Within DFT-PBEsol, the Br(At) defect in FrAt in Pm3̄m, cubic (1 out of 16) is found to have a ΔE_sub of -0.6 eV.

Within DFT-PBEsol, the (11-20) surface of CsAcTe2 in R-3m (9.7 Å film) is found to have an electron affinity χ of 2.5 eV.

The (112̄0) surface plane of AuBa₂P in R3m, rhombohedral (9.1 Å thick film) was studied in BEEF-vdW, where its theoretical min. direct gap equals 0.551 eV.

Within DFT (LDA), T1-Mo₅Si₃ is found to have a DOS near EF (about ±0.4 eV) of 0.652 states/eV per atom.

Within MACE-MPA-0 (machine-learned potential), the (100) surface plane of ordered PbS₀.₆Se₀.₂Te₀.₂ in Imm2, orthorhombic (8.5 Å thick film) is found to have a surface formation energy of 0.2 J/m².

S substituting for O (site 4 of 7) in Na2ZrGe2O7 in P-1 (1 in 14) was studied in HSE12, where its theoretical largest gap near EF equals 5.425 eV and its theoretical E_gap (HOMO-LUMO) equals 5.425 eV.

The As(Al)⁰ defect (site 3 of 5) in ordered In₀.₁₂₅Al₀.₈₇₅As in Pmm2, orthorhombic (32-atom supercell) was studied in B3PW91 (remark: doubtful), where its theoretical largest gap near EF equals 0.803 eV.

The V(Mg)⁰ defect (site 1 of 2) in In₁₂AgMg₃ in P4/mmm, tetragonal (32-atom supercell, referenced to the pure elements) was studied in DFT-HSE06 (remark: doubtful: it includes the strain energy of another functional's geometry), where its E_f equals 0.4 eV.

The (100) surface of Sr2Ni3 in Immm (4.2 Å film) was studied in DFT-HSE06, where its work function equals 2.7 eV.

Within BLYP, Ni₁₂Co₂Mn in C2/m, monoclinic is found to have a net magnetic moment μ of 0.9 Bohr magnetons per atom.

Within PET-OMat-S (machine-learned potential), IrZrSb in P4̄2m, tetragonal is found to have a V/N of 22 Å³ per atom.

Within MACE-MPA-0 (machine-learned potential), VTiO₄ in I4₁md, tetragonal (remark: without LO-TO splitting) is found to have a highest phonon wavenumber at q = 0 (without LO–TO splitting) of 739 1/cm.